With HSE06 on r²SCAN geometries, we obtain for AlAs (F-43m) with a substitutional silicon concentration of 1.4×10²¹ cm⁻³ (6.25% of the aluminum sublattice) (periodic neutral impurities, r2SCAN lattice of the undoped host, spin-orbit coupling neglected) (remark: not checked against measurements) a Fermi energy measured from the bottom of the conduction band in the dopant-free host with as many added electrons and a uniform neutralizing background of 0.514 eV. Calculations on γ-InSe (R3m) with Cl on 6.25% of the Se sites (1.1×10²¹ cm⁻³) (bulk layered crystal, periodic array of neutral dopants, site beside 3 In (in its layer's upper half, along z), at the undoped r2SCAN+rVV10 lattice, no spin-orbit coupling) with LAK on r²SCAN+rVV10 geometries (remark: not checked against measurements) yield a height of the Fermi level above the conduction band bottom for rigid-band doping of the pure crystal to the same free-electron density of 0.731 eV and a rigid-band DOS at EF of the host at the same n-type carrier concentration of 8e+21 per eV per cm³. With DFT (r2SCAN), we obtain for Br-substituted ZnSe (F-43m, 1.56% Br occupancy on the Se site, 3.4×10²⁰ cm⁻³) (periodic neutral impurities, r2SCAN lattice of the undoped host, spin-orbit coupling neglected) (remark: not checked against measurements) a Fermi level position above the CBM of 0.866 eV. With DFT (r2SCAN), we obtain for the P63mc phase of ZnO incorporating 2.6×10²¹ V atoms per cm³ in place of 6.25% of its Zn atoms (periodic neutral impurities, r2SCAN lattice of the undoped host, spin-orbit coupling neglected) (remark: not checked against measurements) a height of the Fermi level above the conduction band bottom for rigid-band doping of the pure crystal to the same free-electron density of 1.769 eV and a rigid-band DOS at EF of the host at the same n-type carrier concentration of 3.3e+21 per eV per cm³. Calculations on ZnSe (F-43m) with Br on 6.25% of the Se sites (1.4×10²¹ cm⁻³) (periodic array of neutral dopants, at the undoped r2SCAN lattice, no spin-orbit coupling) with LAK on r²SCAN geometries (remark: not checked against measurements; the sampled k-points may miss some valleys) yield a Fermi level position above the CBM of 1.227 eV. Calculations on Zn2SnO4 (P4122) with W replacing 12.5% of the Sn atoms, i.e. 1.5×10²¹ W atoms per cm³ (periodic neutral impurities, r2SCAN lattice of the undoped host, spin-orbit coupling neglected) with LAK on r²SCAN geometries (remark: not checked against measurements; the band is ill-defined, so it's taken as rigid; dopant states pin the Fermi level, so the carrier count is an estimate) yield a Fermi level position above the CBM of 0.326 eV. Calculations on cubic BN (F-43m) with Se on 1.56% of the N sites (1.3×10²¹ cm⁻³) (periodic array of neutral dopants, at the undoped r2SCAN lattice, no spin-orbit coupling) with TASK on r²SCAN geometries (remark: not checked against measurements) yield a Fermi level position above the CBM of 0.468 eV. Calculations on P6_3mc ZnO with a substitutional As_Zn concentration of 5.9×10²⁰ cm⁻³ (1.39% of Zn sites) (neutral-dopant supercell, cell held at the pristine r2SCAN lattice, mirror-only site symmetry, spin-orbit coupling omitted) with TASK on r²SCAN geometries (remark: not checked against measurements; another form is close in energy, and other methods may prefer it) yield a Fermi energy measured from the bottom of the conduction band in the dopant-free host with as many added electrons and a uniform neutralizing background of 0.793 eV.